Simulation summary

Q: What does r2SCAN give for Ga_Si in wadsleyite (Mg2SiO4) (space group Imma, #74) (substituted fraction x = 1/4)?
A: The net spin magnetization integrated over the cell is 1 μB and the highest spin magnetic moment among all atomic sites is 0.497 μB.

Q: What does r2SCAN give for Ga5AlAs2Sb4 (space group Pm, #6)?
A: The heat of formation is -0.29 eV/atom.

Q: What does r2SCAN+D3(BJ) give for Be substituting for Zn in Zn2SiO4 (space group I-42d) (1 in 8)?
A: The substitutional energy is -2.14 eV.

Task: estimate the r2SCAN result for Re_Si in C54 TiSi2 (substituted fraction x = 1/24).
Answer: DOS within ~0.4 eV of EF 0.380 states/eV per atom